Q: What does DFT (r2SCAN) give for interstitial N paired with substitutional Si on the Hf site in monoclinic HfO2 (P2_1/c, No. 14) (charge +1, C1 symmetry, local vibrational mode: the 2nd highest of 4, mainly a stretch of O-Si)?
A: The mode kinetic energy fraction on O at 1.62 Å from the defect's Si is 0.49, the fraction of the mode's kinetic energy localized on the defect's Si atom is 0.36, the mode kinetic energy fraction on O at 1.64 Å from the defect's Si is 0.07 and the mode kinetic energy fraction on O at 1.65 Å from the defect's Si is 0.02.

Q: What does DFT (r2SCAN) give for interstitial H paired with substitutional C on the O site in low quartz (SiO2) (charge +1, C1 symmetry, local vibrational mode: the only one, mainly a stretch of C-H)?
A: The fraction of the mode's kinetic energy localized on the defect's H atom is 0.93, the fraction of the mode's kinetic energy localized on the defect's C atom is 0.07 and the vibration angle of the defect's H atom with respect to the c-axis is 71 °.

Q: What does DFT (r2SCAN) give for substitutional C on the Si site paired with substitutional C on the N site in β-Si3N4 (charge +1, C1 symmetry, local vibrational mode: the 2nd highest of 4, in a phonon gap) (remark: the structure may be metastable in r2SCAN)?
A: The kinetic energy distribution (KED) fraction for the more strongly contributing of 2 N atoms located 1.54 Å from the defect C is 0.22, the fractional contribution to the mode's kinetic energy from the smaller contributor of 2 nitrogen atoms 1.54 Å from the defect's carbon is 0.13, the fractional contribution to the mode kinetic energy from the defect's carbon closest to nitrogen is 0.11, the kinetic energy distribution (KED) fraction for the defect C atom that is nearest to C is 0.10, the mode kinetic energy fraction on N at 1.84 Å from the defect's C is 0.07 and the mode kinetic energy fraction on N at 1.49 Å from the defect's C is 0.07.

Q: What does DFT (r2SCAN) give for interstitial N paired with a substitutional N atom in Si-I (charge 0, C2 symmetry, local vibrational mode: the 3rd highest of 4, shared by the defect's N and N)?
A: The proportion of the vibrational mode's kinetic energy carried by the other atom of the defect's N pair is 0.40, the fraction of the mode's kinetic energy on one of the two N atoms of the defect is 0.35, the kinetic energy fraction of the mode localized on a Si neighbor at 1.77 Å from the defect N is 0.10, the greater of the fractional contributions to the mode kinetic energy from the 2 Si neighbours 1.79 Å away from the N of the defect is 0.04, the lesser of the fractional contributions to the mode kinetic energy from the 2 Si neighbours 1.79 Å away from the N of the defect is 0.04 and the greater of the fractional contributions to the mode kinetic energy from the 2 Si neighbours 1.82 Å away from the N of the defect is 0.03.